Simulation summary

| compound | symmetry | system | experiment | theory | result |
|---|---|---|---|---|---|
| α-ZrSi | Pnma | - | - | PBE | density of states N(E) averaged over approximately E_F ± 0.2 eV 0.265 states/eV per atom |
| rutile-type SiO₂ | - | (001) slab, 5.4 Å thick film | SiO2 (amorphous): ionisation energy 9.4 eV | PBE | ionisation energy 7.9 eV |
| 2H-ZnS | - | (10-10) slab, 6.6 Å thick film | - | PET-OMat-S (machine-learned potential) | γ_surf 0.4 J m⁻² |
| Cd₂P₃Cl | C2/c | (001) slab, 11.3 Å thick film | - | PBEsol | ionisation energy 5.2 eV |